DFT results

Calculations on a Ga atom (bonded to 4 O; 3.56 Å from the defect) at interstitial H (charge -1; as H on metal; nearest metals Zn at 1.7 Å, Zn at 1.7 Å, In at 2.6 Å, Ga at 3.3 Å and Zn at 3.3 Å) in non-crystalline InGaZnO₄ with HSE06 on r2SCAN geometries (remark: such values missed their lab check; a learned potential made the glass; usually not the lowest form at this charge) yield a ⁷¹Ga NMR quadrupolar coupling parameter C_Q of 20.5 MHz.